{"formula": "AlCo", "sg": "P4/nmm", "xc": "DFT (PBE)", "remark": "doubtful: it includes the strain energy of another functional's geometry", "formation energy [eV/atom]": -0.24, "experiment": "AlCo (Pm-3m): formation enthalpy = -26.4 kcal/mol (298 K)"}
{"formula": "YGa2N3", "sg": "P-3m1", "xc": "PET-MAD-S 1.6 (machine-learned potential)", "formation energy [eV/atom]": -0.70}
{"formula": "TiHf2Si6", "sg": "C222", "xc": "DFT (PBE)", "formation energy [eV/atom]": -0.50}
{"formula": "Cd5HgS6", "sg": "Cm", "xc": "DFT (PBE)", "formation energy [eV/atom]": -0.55}
{"formula": "Lu6AuHg", "sg": "Pm-3", "xc": "PET-MAD-S 1.6 (machine-learned potential)", "formation energy [eV/atom]": -0.24}
{"formula": "ordered Sn0.5Si0.5O2", "sg": "I-4", "xc": "DFT (PBE)", "formation energy [eV/atom]": -1.91}
{"formula": "Al3NPSb", "sg": "P3m1", "xc": "LAK", "formation energy [eV/atom]": -0.31}
{"formula": "Ge2SiC", "sg": "Cm", "xc": "WC", "remark": "doubtful: it includes the strain energy of another functional's geometry", "formation energy [eV/atom]": 0.45}
{"formula": "Ba2BiTaO6", "sg": "P4/mmm", "xc": "revTPSS", "remark": "doubtful: it includes the strain energy of another functional's geometry", "formation energy [eV/atom]": -2.43}
{"formula": "Si6GeSn5", "sg": "P3m1", "xc": "MS2", "formation energy [eV/atom]": 0.17}
{"formula": "Ti4Cr2CN", "sg": "P-3m1", "xc": "TPSS", "remark": "doubtful: it includes the strain energy of another functional's geometry", "formation energy [eV/atom]": -0.52}
{"formula": "InGaPAs", "sg": "Pmm2", "xc": "PBEsol+D3(BJ)", "remark": "doubtful: it includes the strain energy of another functional's geometry", "formation energy [eV/atom]": -0.20}